Ca2Ni3Au [R-3m]
functional: PET-OMat-S (machine-learned potential)
bulk modulus: 94 GPa

CaAgAl4Ge2 [R-3m]
functional: PET-OMat-S (machine-learned potential)
bulk modulus: 61 GPa

CsKLi2ZrTe4 [P2]
functional: DFT-PBEsol
bulk modulus: 14 GPa

Bi2P2Te4IBr3 [Cm]
functional: PET-OMat-S+D3(BJ) (machine-learned potential)
bulk modulus: 20 GPa

CrIrS [Cmcm]
functional: rVV10
bulk modulus: 71 GPa

Hf2CSb [P6_3/mmc]
functional: SevenNet-l3i5 (machine-learned potential)
remark: doubtful: it relaxed to a cell whose proportions differ from the given one's by over 8%
bulk modulus: 137 GPa

Pb3As4 [P-43m]
functional: DFT-PBEsol
bulk modulus: 28 GPa

SrZnInAl2 [Imm2]
functional: PET-OMAD-S (machine-learned potential)
bulk modulus: 52 GPa